Simulation summary

DFT-r2SCAN run on WSb2O6 [P-1] finished: E_f = -1.83 eV atom⁻¹
DFT-r2SCAN run on MgPdCu2AuBi [Cm] finished: E_f = -0.17 eV atom⁻¹
DFT-r2SCAN run on MgTiTaN3 [P-6m2] finished: E_f = -1.51 eV atom⁻¹
r2SCAN+rVV10 run on PbGe4Si3 [I-42m] finished: E_f = 0.12 eV atom⁻¹
DFT-HSE06 run on ZnS [P4_2/mnm] finished: E_f = -0.93 eV atom⁻¹ [experiment: ZnS (cubic, F-43m): formation enthalpy -205.2 kJ/mol (298 K)]
DFT-r2SCAN run on V5B6 [Cmmm] finished: E_f = -0.89 eV atom⁻¹
rev-vdW-DF2 run on CaHf2O2N2 [R-3m] finished: E_f = -2.59 eV atom⁻¹
DFT-r2SCAN run on Ta12C7N [P1] finished: E_f = -0.70 eV atom⁻¹